Computed values

We ran MACE-MPA-0 (machine-learned potential) on Ba3TaTi2O9 (P-3m1, No. 164) and found that its elastic stiffness coefficient c44 is 84.93 GPa, its ν_H is 0.257, its longitudinal acoustic velocity (polycrystalline average) is 6.390 km/s, its aggregate shear-wave velocity V_S is 3.653 km/s and its elastic Debye temperature θ_D is 506.5 K. When CSe2 (Pa-3, No. 205) is calculated with rev-vdW-DF2, the elastic stiffness coefficient c44 is 4.06 GPa and the ν_H is 0.296. We ran DFT-PBEsol on K2NiCl5 (I4mm, No. 107) (constrained to the Rb2NiCl5 lattice) and found that its elastic stiffness coefficient c44 is 3.64 GPa, its largest local magnetic moment (spin contribution) is 0.650 μ_B, its ν_H is 0.283, its longitudinal acoustic velocity (polycrystalline average) is 2.585 km/s, its aggregate shear-wave velocity V_S is 1.421 km/s and its elastic Debye temperature θ_D is 154.6 K. We ran MACE-MPA-0 (machine-learned potential) on BaWPO6 (P312, No. 149) and found that its elastic stiffness coefficient c44 is 34.06 GPa, its ν_H is 0.319, its longitudinal acoustic velocity (polycrystalline average) is 5.268 km/s, its aggregate shear-wave velocity V_S is 2.718 km/s and its elastic Debye temperature θ_D is 372.8 K. When PoBiBr (P3m1, No. 156) is calculated with PET-MAD-S 1.6+D3(BJ) (machine-learned potential), the elastic stiffness coefficient c44 is 13.30 GPa and the ν_H is 0.295. We ran PET-OMat-S (machine-learned potential) on PbSrPBr (R3m, No. 160) and found that its elastic stiffness coefficient c44 is 7.72 GPa, its ν_H is 0.244, its longitudinal acoustic velocity (polycrystalline average) is 2.639 km/s, its aggregate shear-wave velocity V_S is 1.536 km/s and its elastic Debye temperature θ_D is 158.8 K. When MnPdNi6 (P-6m2, No. 187) is calculated with PET-OMat-S (machine-learned potential), the elastic stiffness coefficient c44 is 53.66 GPa, the ν_H is 0.332, the longitudinal acoustic velocity (polycrystalline average) is 5.495 km/s, the aggregate shear-wave velocity V_S is 2.759 km/s and the elastic Debye temperature θ_D is 405.8 K. We ran PET-OMat-S (machine-learned potential) on MoW6Al (R-3m, No. 166) and found that its elastic stiffness coefficient c44 is 93.64 GPa, its ν_H is 0.321, its longitudinal acoustic velocity (polycrystalline average) is 5.029 km/s, its aggregate shear-wave velocity V_S is 2.584 km/s and its elastic Debye temperature θ_D is 342.4 K.